Formula & Case & Theory & Remark & Result \\
\hline
reaction MoCp(CO)2(NO)* + O* → MoCp(CO)(NO)* + CO2* on Mo(110) precovered with 11.4 O per nm² & 1.75 nm² of surface per periodic cell & harmonic transition-state theory on RPBE//rev-vdW-DF2 & the layer rearranges into a higher form than its reference, and a lower one may exist; the layer rearranges into a lower form than its reference; the layer has a lower arrangement that the search missed; may be too fast, as any rise to the separated fragments isn't counted & log10 of the forward rate coefficient in s⁻¹ per surface site at 200 °C, for unit coverages of the reactants -3.8; log10 of the forward rate coefficient in s⁻¹ per surface site at 300 °C, for unit coverages of the reactants -0.7; log10 of the forward rate coefficient in s⁻¹ per surface site at 400 °C, for unit coverages of the reactants 1.4 \\
Pt(CH₃)(CO)₂* → Pt(CH₃)(CO)* + CO* on Pt(111) & - & harmonic transition-state theory on RPBE//rev-vdW-DF2 & a ligand is bound by another atom than usual & log10(k_1/s⁻¹), forward step, T = 200 °C 12.8; log10(k_1/s⁻¹), forward step, T = 300 °C 12.9; log10(k_1/s⁻¹), forward step, T = 400 °C 13.0 \\
reaction Ru(Me-amd)2(CO)2* → Ru(Me-amd)2(CO)* + CO* on Ru(0001) precovered with 7.5 O per nm² & 1.59 nm² cell, Me-amd: N,N'-dimethylacetamidinate & harmonic transition-state theory on RPBE//rev-vdW-DF2 & the barrier may be far too high, as the path may not begin at the reactant's lowest pose; may be too fast, as any rise to the separated fragments isn't counted; the reactant is unbound in this method, so this means little & log10(k_1/s⁻¹), forward step, T = 200 °C 5.3; log10(k_1/s⁻¹), forward step, T = 300 °C 6.7; log10(k_1/s⁻¹), forward step, T = 400 °C 7.7 \\
the reaction ZrCl4* + AlI2* → AlClI2* + ZrCl3* on Al-terminated D023-ZrAl3(110) & - & harmonic transition-state theory on rev-vdW-DF2 & this method missed its lab check on barriers; close to its periodic image, so may depend on the cell's size & log10 of the forward rate coefficient in s⁻¹ per surface site at 200 °C, for unit coverages of the reactants 1.4; log10 of the forward rate coefficient in s⁻¹ per surface site at 300 °C, for unit coverages of the reactants 3.5; log10 of the forward rate coefficient in s⁻¹ per surface site at 400 °C, for unit coverages of the reactants 4.9; common logarithm of the rate constant of the back reaction in s⁻¹ per site, at 300 °C and unit coverages 7.8 \\
the reaction Rh(acac)(cod)* → Rh(cod)* + acac* on Rh(211) & acac: acetylacetonate, cod: 1,5-cyclooctadiene & harmonic transition-state theory on optB88-vdW//rev-vdW-DF2 & the same calculation in rev-vdW-DF2 missed its lab check on barriers; the barrier may be too low, as DFT didn't follow the whole path & log10(k_1/s⁻¹), forward step, T = 300 °C 10.4; log10(k_1/s⁻¹), forward step, T = 400 °C 10.7; common logarithm of the rate constant of the back reaction in s⁻¹ per site, at 300 °C and unit coverages 2.5 \\
N₂H₄* dissociation to 2 NH₂* on the Ir(111) surface covered with 2.9 PF₃ per nm² & 1.03 nm² of surface per periodic cell & harmonic transition-state theory on RPBE//rev-vdW-DF2 & the barrier may be too low, as DFT didn't follow the whole path & log10(k_1/s⁻¹), forward step, T = 200 °C 10.2; log10(k_1/s⁻¹), forward step, T = 300 °C 10.7; log10(k_1/s⁻¹), forward step, T = 400 °C 11.0; common logarithm of the rate constant of the back reaction in s⁻¹ per site, at 300 °C and unit coverages 2.7 \\
Al(Me-amd)(CH₃)* → Al(Me-amd)* + CH₃* on the Al/Ru-terminated RuAl(110) surface & Me-amd: N,N'-dimethylacetamidinate & harmonic transition-state theory on r2SCAN+rVV10//rev-vdW-DF2 & the same calculation in rev-vdW-DF2 missed its lab check on barriers; the slab's lower magnetic state isn't used & log10(k_1/s⁻¹), forward step, T = 200 °C 12.0; log10(k_1/s⁻¹), forward step, T = 300 °C 12.2; log10(k_1/s⁻¹), forward step, T = 400 °C 12.3; common logarithm of the rate constant of the back reaction in s⁻¹ per site, at 300 °C and unit coverages 11.0 \\
reaction Si₂Cl₆* → SiCl₂SiCl₃* + Cl* on Si-terminated CoSi₂(111) precovered with 8.1 Cl per nm² & 1.12 nm² of surface per periodic cell & harmonic transition-state theory on rev-vdW-DF2 & this method missed its lab check on clean surfaces' barriers; the surface itself rearranges; the saddle has no imaginary mode on a rigid slab; the layer rearranges into a higher form than its reference, and a lower one may exist; the saddle is mainly another motion than the bond's breaking; may be too fast, as any rise to the separated fragments isn't counted & log10(k_1/s⁻¹), forward step, T = 200 °C -28.2; log10(k_1/s⁻¹), forward step, T = 300 °C -21.2; log10(k_1/s⁻¹), forward step, T = 400 °C -16.3 \\